Calculated properties

Within ωB97X-D3(BJ), the VOCl3 + CH3OH → VO(CH3O)Cl2 + HCl TS (protolysis, gas phase) (via the spin-singlet route) is found to have a d(V–Cl) of the breaking bond of 2.67 Å, a MBO of the breaking V–Cl bond of 0.49, a d(H–O) of the breaking bond of 1.34 Å, a MBO of the breaking H–O bond of 0.26, a V-O distance (forming bond) of 1.87 Å and a BO_Mayer(V–O) of the forming bond of 0.77.